Calculated properties

With PBE+D3(BJ), we obtain for a neutral Si-site vacancy (V(Si)) in β-SiC (32-site supercell, μ_C at the C-rich limit) (remark: doubtful: it includes the strain energy of another functional's geometry) a ΔEf of 7.3 eV.
With LDA, we obtain for a neutral As-on-P antisite defect (As(P)) in CaFe2PAs (No. 107) (25-atom supercell, referenced to the pure elements) (remark: doubtful: it includes the strain energy of another functional's geometry) a ΔEf of 0.9 eV.
Calculations on a neutral native P interstitial (P(i)) in Ga3PAs2 (No. 44) (30-atom supercell, referenced to the pure elements) with PBEsol yield a ΔEf of 3.0 eV.
With revPBE, we obtain for a neutral Ni-site vacancy (V(Ni)) in cubic perovskite KNiF3 (40-atom supercell, referenced to the pure elements) (remark: doubtful: it includes the strain energy of another functional's geometry) a ΔEf of 2.1 eV.
Calculations on a neutral Ge-site vacancy (V(Ge)) in ordered Ge0.5Si0.5O2 (No. 14) (36-atom supercell, referenced to the pure elements) with PBE yield a ΔEf of 10.5 eV.
Calculations on a neutral Cu interstitial in KBiS2 (R-3m) (28-atom cell, from the pure elements) with r2SCAN yield a ΔEf of 1.9 eV.
With PET-OMat-S (machine-learned potential), we obtain for a neutral N-site vacancy (V(N)) in TiN (No. 194) (36-site supercell, μ_N at the N-rich limit) a ΔEf of 2.8 eV.
Calculations on a neutral Li-site vacancy (V(Li)) (next to 8 Li) in Li3Ag (No. 225) (32-site supercell, μ_Ag at the Ag-rich limit) with LDA yield a ΔEf of 0.4 eV.
With PBEsol, we obtain for a neutral Ag-on-Mg antisite defect (Ag(Mg)) in MgAg2 (No. 63) (36-site supercell, μ_Mg at the Mg-rich limit) a ΔEf of 0.8 eV.
Calculations on a neutral native N interstitial (N(i)) in epsilon-Ti2N (No. 136) (24-site supercell, μ_Ti at the Ti-rich limit) with SevenNet-0 (machine-learned potential) yield a ΔEf of 2.4 eV.
With optB88-vdW, we obtain for a neutral native Ga interstitial (Ga(i)) in InGaAl2N4 (No. 8) (32-atom supercell, referenced to the pure elements) (remark: doubtful: it includes the strain energy of another functional's geometry) a ΔEf of 7.7 eV.
With MACE-MPA-0 (machine-learned potential), we obtain for a neutral Sr-on-Al antisite in MgCu2-type SrAl2 (Fd-3m) (48-atom cell, Sr-rich) a ΔEf of 1.3 eV.
With PBEsol, we obtain for a neutral Na vacancy (11-fold site) in Na6GeSe (P-6m2) (24-atom cell, from the pure elements) a ΔEf of 0.0 eV.
With r2SCAN, we obtain for a neutral interstitial B atom (B(i)) in YRh2 (No. 227) (24-site supercell, μ_Rh at the Rh-rich limit) (remark: doubtful: it includes the strain energy of another functional's geometry) a ΔEf of 1.6 eV.
With PW91, we obtain for a neutral native O interstitial (O(i)) in ferroelectric LiNbO3 (No. 161) (40-atom supercell, referenced to the pure elements) (remark: doubtful: it includes the strain energy of another functional's geometry) a ΔEf of 1.5 eV.
With PBEsol, we obtain for a neutral Ge-on-C antisite (site 3 of 4) in Si5C4Ge (Cm) (30-atom cell, from the pure elements) (remark: doubtful) a ΔEf of 2.8 eV.
With PBE+D4, we obtain for a neutral Sb vacancy (site 3 of 3) in BiSb3SeTe5 (Cm) (30-atom cell, from the pure elements) (remark: doubtful: it includes the strain energy of another functional's geometry) a ΔEf of 2.1 eV.
With LAK, we obtain for a neutral Si-site vacancy (V(Si)) (6-fold site) in γ-Si3N4 (No. 227) (28-site supercell, μ_N at the N-rich limit) (remark: doubtful: it includes the strain energy of another functional's geometry) a ΔEf of 7.1 eV.
Calculations on a neutral Cd-site vacancy (V(Cd)) (site 3 of 3) in ordered Cd0.5Zn0.5O (No. 156) (36-atom supercell, referenced to the pure elements) with PET-OMat-S (machine-learned potential) yield a ΔEf of 4.6 eV.
Calculations on a neutral Sn-site vacancy (V(Sn)) in ZnSnN2 (No. 160) (28-atom supercell, referenced to the pure elements) with PET-OMat-S (machine-learned potential) yield a ΔEf of 5.4 eV.
With MACE-MPA-0+D3(BJ) (machine-learned potential), we obtain for a neutral Cd-site vacancy (V(Cd)) in ordered Cd0.5Zn0.5Te (No. 156) (36-atom supercell, referenced to the pure elements) a ΔEf of 1.6 eV.
With r2SCAN, we obtain for a neutral Al-on-Li antisite defect (Al(Li)) in LiAl (No. 141) (32-atom supercell at -0.75% equibiaxial strain parallel to (001), Al-rich growth conditions) (remark: doubtful: it includes the strain energy of another functional's geometry) a ΔEf of 0.9 eV.
With r2SCAN, we obtain for a neutral W-on-Te antisite defect (W(Te)) (site 5 of 6) in a sheet of WMo3Se2Te6 (24-atom supercell, referenced to the pure elements) (remark: doubtful: it includes the strain energy of another functional's geometry) a ΔEf of 4.2 eV.
With PET-MAD-S 1.6 (machine-learned potential), we obtain for a neutral Si-on-Ge antisite in Ir4SiGe3 (R3) (32-atom cell, from the pure elements) a ΔEf of -0.9 eV.
Calculations on a neutral vanadium-on-Nb antisite defect in TaNb2VO10 (No. 81) (28-atom supercell, referenced to the pure elements) with PBEsol (remark: doubtful) yield a ΔEf of 1.8 eV.
With PBEsol, we obtain for a neutral Ru-site vacancy (V(Ru)) in rutile-type RuO2 (24-site supercell, μ_O at the O-rich limit) a ΔEf of -0.6 eV.
With PET-OMat-S (machine-learned potential), we obtain for a neutral interstitial H atom (H(i)) in graphite (C) (No. 194) (36-atom supercell, referenced to the pure elements) (remark: doubtful: it includes the strain energy of another functional's geometry) a ΔEf of 1.2 eV.
Calculations on a neutral Nb-on-Ta antisite defect (Nb(Ta)) in ordered Ta0.5Nb0.5P (No. 44) (-2% biaxial strain in the (001) plane ({001} in the parent tetragonal cell), 36-atom supercell, referenced to the pure elements) with PBE yield a ΔEf of -0.2 eV.
With r2SCAN, we obtain for a neutral Sc vacancy (site 1 of 2) in Sc2GaAlO6 (R3) (40-atom cell, from the pure elements) a ΔEf of 13.4 eV.
Calculations on a neutral Ta-on-vanadium antisite defect (Ta(V)) (site 1 of 3) in TaVN2 (No. 143) (36-atom supercell, referenced to the pure elements) with LDA (remark: doubtful: it includes the strain energy of another functional's geometry) yield a ΔEf of -0.6 eV.
With PBE, we obtain for a neutral interstitial C atom (C(i)) in NaMg4Sc (No. 216) (24-atom supercell, referenced to the pure elements) (remark: doubtful: it includes the strain energy of another functional's geometry) a ΔEf of 0.9 eV.
Calculations on a neutral Al-site vacancy (V(Al)) (site 3 of 3) in ordered Al1.5Ga0.5O3 (No. 146) (40-atom supercell, referenced to the pure elements) with MACE-MPA-0 (machine-learned potential) yield a ΔEf of 11.8 eV.